MgPd8 (I4/mmm), temperature: 300; Boltzmann equation in PET-MAD, on a structure that the potential relaxed and DFT didn't (remark: without scattering by electrons; metallic, and in good metals electrons carry most of the heat; the lattice part leaves out scattering by electrons, so may be too high); κph,b (300 K, MLIP + BTE): 4.70 W/(m K); c-axis phonon thermal conductivity κph at T = 300 K (Boltzmann transport equation, MLFF): 5.53 W/(m K)
Ti5Sn (Cmmm), temperature: 300; Boltzmann equation in PET-OMat, on a structure that the potential relaxed and DFT didn't (remark: without scattering by electrons or spins; metallic, and in good metals electrons carry most of the heat; the lattice part leaves out scattering by electrons, so may be too high); κph,b (300 K, MLIP + BTE): 3.49 W/(m K); c-axis phonon thermal conductivity κph at T = 300 K (Boltzmann transport equation, MLFF): 6.90 W/(m K)